Computed values

formula  space group  case  theory  result
Ni3Pd3Co  Imm2, orthorhombic  -  EAM (force field)  GH 48.93 GPa; VRH Young's modulus 133.2 GPa; Poisson's ratio (Voigt–Reuss–Hill average) 0.362; polycrystalline longitudinal sound velocity 4.696 km s⁻¹; speed of sound (shear waves, polycrystal) 2.186 km s⁻¹; θD from the mean sound velocity 313.0 K
Zr5MoRh4  P4/mmm  (110) surface, 7.0 Å film  rMS-RPBEl  N(E) within ~0.2 eV of EF 0.818 states/eV per atom
Zn4S2SeTe  I-4  As substituting for Se, 1 in 5  r²SCAN+rVV10  net μ_spin per cell 1 μB; max. atomic spin moment ms 0.267 μB
ZnAg2La3  -  thin film exposing the (110) face, about 11 Å thick ({110} on the underlying cubic axes)  GGA-PBEsol  lattice constant a 5.283 angstrom; length of lattice vector b 11.16 angstrom; ⟨dNN⟩ 3.095 angstrom; thickness between the outermost atoms 8.097 angstrom